Computed values

Compound, Space group, System, Theory, Remark, Result
tetragonal Ca8BiSb5, "I-4, No. 82", "Al substituting for Sb (AlSb) (site 1 of 2), on 1 of 10 sublattice sites", SCAN, -, average DOS within approximately ±0.4 eV of the Fermi level 0.330 states/eV per atom
monoclinic ordered TiSe2.5S0.5, "Pm, No. 6", -, rev-vdW-DF2, -, average DOS within approximately ±0.4 eV of the Fermi level 0.216 states/eV per atom; mixing energy relative to TiS3 and TiSe3 in the P21/m structure 3.842 meV per atom
monoclinic ordered Sn0.25Ge0.625Si0.125, "Pm, No. 6", -, MS2, -, average DOS within approximately ±0.4 eV of the Fermi level 0.050 states/eV per atom
GdPdCd, P31m, -, DFT-PBEsol, -, average DOS within approximately ±0.4 eV of the Fermi level 1.001 states/eV per atom; spin polarization P close to the Fermi level -30.65 %; maximum atom-resolved spin moment 7.016 μB
hexagonal Ti6CoGa2, "P-62m, No. 189", "Mn substituting for Ti (MnTi) (14-fold site), dopant: Mn, 5.56%", DFT-PBEsol, -, average DOS within approximately ±0.4 eV of the Fermi level 1.142 states/eV per atom; spin polarization P close to the Fermi level 1.22 %; M_tot per cell 0.803 μB; maximum atom-resolved spin moment 2.223 μB
tetragonal MgNi9Ge2, "P4/mmm, No. 123", "neutral vacancy on the Ni sublattice (VNi) (site 1 of 4), 48-site supercell", DFT-r2SCAN, -, average DOS within approximately ±0.4 eV of the Fermi level 0.687 states/eV per atom; spin polarization P close to the Fermi level -40.36 %; maximum atom-resolved spin moment 0.572 μB
trigonal Ba3Nb2SnO9, "P-3m1, No. 164", -, DFT-PBEsol, -, average DOS within approximately ±0.4 eV of the Fermi level 0.282 states/eV per atom; mixing energy relative to BaSnO3 and BaNbO3 in the Pm-3m structure 42.67 meV per atom
α-Sn, -, "substitutional Ca dopant (CaSn), on 1 of 32 sublattice sites", DFT-PBEsol, -, average DOS within approximately ±0.4 eV of the Fermi level 0.246 states/eV per atom
orthorhombic La2Rh3PdGa4, "C222, No. 21", "Sn substituting for Ga (SnGa) (site 1 of 3), on 1 of 12 sublattice sites", DFT-HSE06, -, average DOS within approximately ±0.4 eV of the Fermi level 0.494 states/eV per atom
cubic ZrPd3, "Pm-3m, No. 221", "neutral Pd on the Zr site (PdZr), 32-site supercell", AM05, "doubtful: the average over energy may be far from the value at the Fermi level itself, and can even change the other way", average DOS within approximately ±0.4 eV of the Fermi level 0.325 states/eV per atom
hexagonal Hf3Ti7Ga3Sb3, "P-62m, No. 189", "neutral Sb on the Hf site (SbHf), 32-site supercell", HLE17, -, average DOS within approximately ±0.4 eV of the Fermi level 0.909 states/eV per atom
rhombohedral ScCu9Ga2, "R-3m, No. 166", "Al substituting for Ga (AlGa), on 1 of 8 sublattice sites", DFT-PBEsol, -, average DOS within approximately ±0.4 eV of the Fermi level 0.476 states/eV per atom
triclinic BaAg3Sb2, "P-1, No. 2", "neutral vacancy on the Ag sublattice (VAg) (next to 7 Ag and 3 Sb), 24-site supercell", DFT-HSE06, -, average DOS within approximately ±0.4 eV of the Fermi level 0.169 states/eV per atom
VFeCo4B8, C2/m, -, DFT-r2SCAN, -, average DOS within approximately ±0.4 eV of the Fermi level 0.346 states/eV per atom; spin polarization P close to the Fermi level 6.85 %; maximum atom-resolved spin moment 2.382 μB; mixing energy relative to FeCo2B4 and VCo2B4 in the Immm structure 4.878 meV per atom
Fe3Pt4Cu, P4/mmm, "Cr substituting for Fe (site 1 of 2), 8.33% Cr", DFT-PBEsol, doubtful, average DOS within approximately ±0.4 eV of the Fermi level 0.751 states/eV per atom; spin polarization P close to the Fermi level -29.98 %; M_tot per cell 34.4 μB; maximum atom-resolved spin moment 3.012 μB
La2Ir3CuP4, P-4m2, "neutral Cu-on-La antisite, 30-atom cell", rev-vdW-DF2, -, average DOS within approximately ±0.4 eV of the Fermi level 0.408 states/eV per atom
hexagonal TaW2MoSe8, "P-6m2, No. 187", -, DFT-HSE06, -, average DOS within approximately ±0.4 eV of the Fermi level 0.174 states/eV per atom
CaCu4P2, R-3m, -, r²SCAN+rVV10, -, average DOS within approximately ±0.4 eV of the Fermi level 0.182 states/eV per atom
Zr2Ni2Ag, P4/mbm, "Al substituting for Ni, 1 in 12", DFT-r2SCAN, -, average DOS within approximately ±0.4 eV of the Fermi level 0.736 states/eV per atom
LaIr2Al3, P6/mmm, "Sr substituting for La, 1 in 6", DFT-r2SCAN, -, average DOS within approximately ±0.4 eV of the Fermi level 0.530 states/eV per atom
tetragonal LaRuNiGa2, "P4/nmm, No. 129", -, HISS, -, average DOS within approximately ±0.4 eV of the Fermi level 0.433 states/eV per atom
TiAl3, I4/mmm, -, DFT-PBEsol, -, average DOS within approximately ±0.4 eV of the Fermi level 0.385 states/eV per atom
Mo3VS6Se2, Cm, "neutral Se vacancy (site 2 of 2), 24-atom cell", DFT-r2SCAN, -, average DOS within approximately ±0.4 eV of the Fermi level 0.333 states/eV per atom
rhombohedral Ba2Pt6GaAs, "R-3m, No. 166", "neutral Ba interstitial (Ba_i), 30-site supercell", MS1, -, average DOS within approximately ±0.4 eV of the Fermi level 0.339 states/eV per atom
trigonal Sc4Ga2CN, "P-3m1, No. 164", "neutral H at an interstitial site (H_i), 32-site supercell", DFT-PBEsol, -, average DOS within approximately ±0.4 eV of the Fermi level 0.497 states/eV per atom
triclinic In3S4, "P-1, No. 2", "Se substituting for S (SeS) (5-fold site), on 1 of 20 sublattice sites", DFT-HSE06, -, average DOS within approximately ±0.4 eV of the Fermi level 0.149 states/eV per atom
YCuAs2, C2/m, "Al substituting for As (4-fold site), 1 in 16", r²SCAN+rVV10, "doubtful: the cells may differ in a second way, such as a distortion that only some of them made, so their differences needn't come from the stated change", average DOS within approximately ±0.4 eV of the Fermi level 0.261 states/eV per atom
orthorhombic LaIrGa3, "Fmm2, No. 42", -, SCAN, -, average DOS within approximately ±0.4 eV of the Fermi level 0.526 states/eV per atom
W2B, I4/mcm, "Hf substituting for W, 1 in 16", DFT (LDA), -, average DOS within approximately ±0.4 eV of the Fermi level 0.521 states/eV per atom
monoclinic In3AlN3As, "Pm, No. 6", -, DFT-PBEsol, -, average DOS within approximately ±0.4 eV of the Fermi level 0.156 states/eV per atom
tetragonal V3Cr5, "P4/mmm, No. 123", "neutral vacancy on the Cr sublattice (v_Cr) (next to 8 V), 32-site supercell", DFT-HSE06, -, average DOS within approximately ±0.4 eV of the Fermi level 0.538 states/eV per atom
rhombohedral La8As3P3N, "R-3m, No. 166", "neutral As on the P site (AsP), 30-site supercell", DFT-HSE06, -, average DOS within approximately ±0.4 eV of the Fermi level 0.489 states/eV per atom